Simulation summary

At the GGA-PBEsol level, the (001) surface of RhCo4 (I4/mmm) (8.7 Å film) shows a γ_surf of 2.89 J m-2.
At the r²SCAN level, WRhPt(110) surface (I4mm, No. 107) (slab thickness = 3.9 Å) shows a γ_surf of 2.69 J m-2.
At the MEAM (force field) level, FePd8(110) surface (I4/mmm, No. 139) (slab thickness = 11.6 Å) shows a γ_surf of 1.76 J m-2.
According to AM05, LaZnSi(110) surface (I41md, No. 109) (slab thickness = 7.5 Å) (remark: doubtful: it includes the strain energy of another functional's geometry) has a γ_surf of 1.31 J m-2.
According to GGA-PBEsol, the (001) surface of Sc8Ta (I4/mmm) (6.7 Å film) has a γ_surf of 1.34 J m-2.
At the HSE06 level, Ga2STe2(100) surface (Imm2, No. 44) (slab thickness = 6.2 Å) shows a γ_surf of 0.33 J m-2.
According to r²SCAN+SOC, the (001) surface of Ba2TaN3 (C2/c) (13.2 Å film) (remark: doubtful: it includes the strain energy of another functional's geometry) has a γ_surf of 0.74 J m-2.
At the PET-OMat-S (machine-learned potential) level, the (110) surface of ScTaRuFe (F-43m) (4.4 Å film) shows a γ_surf of 1.89 J m-2.
According to SOGGA, VCr3(110) surface (Cmcm, No. 63) (slab thickness = 9.3 Å) (remark: doubtful: it includes the strain energy of another functional's geometry) has a γ_surf of 3.80 J m-2.
At the LDA level, the (100) surface of Sc4Ge2O (I4/mmm) (8.3 Å film) (remark: doubtful: it includes the strain energy of another functional's geometry) shows a γ_surf of 1.48 J m-2.
According to r²SCAN, Ni2AuSn2(11-20) surface (P3m1, No. 156) (slab thickness = 4.3 Å) has a γ_surf of 0.98 J m-2.
At the r²SCAN level, TaIrRh(10-10) surface (P63/mmc, No. 194) (slab thickness = 11.4 Å) shows a γ_surf of 2.50 J m-2.
At the r²SCAN level, the (001) surface of Ti5Nb2 (C2/c) (13.4 Å film) shows a γ_surf of 2.23 J m-2.
At the SevenNet-l3i5 (machine-learned potential) level, the (010) surface plane of USi (uranium monosilicide) (Pnma, No. 62) (slab thickness = 5.2 Å) shows a γ_surf of 1.24 J m-2.
At the HSE12 level, TiNi2Cu(110) surface (P4/mmm, No. 123) (slab thickness = 6.4 Å) (remark: doubtful: it includes the strain energy of another functional's geometry) shows a γ_surf of 1.88 J m-2.
At the HSE06 level, the (101) surface of SrNi4In2 (I4/mcm) (8.3 Å film) (remark: doubtful: it includes the strain energy of another functional's geometry) shows a γ_surf of 1.08 J m-2.
According to HSE06, WRu2(001) surface (I41/amd, No. 141) (slab thickness = 5.9 Å) (remark: doubtful: it includes the strain energy of another functional's geometry) has a γ_surf of 3.73 J m-2.
According to WC, Cs2NaScH6(110) surface (Fm-3m, No. 225) (slab thickness = 6.3 Å) has a γ_surf of 0.31 J m-2.
At the r²SCAN level, Au3Sb2(10-11) surface (P-3m1, No. 164) (slab thickness = 9.5 Å) (remark: doubtful: it includes the strain energy of another functional's geometry) shows a γ_surf of 0.35 J m-2.
At the MACE-MPA-0 (machine-learned potential) level, the (100) surface of H2V2O5 (C2/m) (17.9 Å film) shows a γ_surf of 0.49 J m-2.
According to PBEsol+SOC, Li3SmBi2(10-10) surface (P-3m1, No. 164) (slab thickness = 8.1 Å) has a γ_surf of 0.85 J m-2.
At the r²SCAN level, the (001) surface of Y3Zn2Si4 (C2/m) (15.7 Å film) shows a γ_surf of 1.18 J m-2.
According to r²SCAN, La2PtCuGe4(010) surface (Amm2, No. 38) (slab thickness = 10.9 Å) has a γ_surf of 1.17 J m-2.
According to r²SCAN, SrLa2(10-11) surface (P-3m1, No. 164) (slab thickness = 12.4 Å) has a γ_surf of 0.61 J m-2.